Computed values

hexagonal KMgAs (11-20) in P6_3mc, No. 186, 6.7 Å thick film | DFT (PBEsol) | electron affinity χ: 3.0 eV
rutile-type SiO2 (001), 8.1 Å thick film | HSE06@PBE | electron affinity χ: 3.9 eV [experimental value: SiO2 (amorphous): electron affinity 0.9 eV (300 K, approximate)]
Al2NP in P3m1, (11-20) surface, 15.7 Å film | DFT (PBE) | electron affinity χ: 4.4 eV
monoclinic ordered InTe0.5Se0.5 in Cm, No. 8, two-dimensional structure, number of layers: 2 | rev-vdW-DF2 | electron affinity χ: 4.7 eV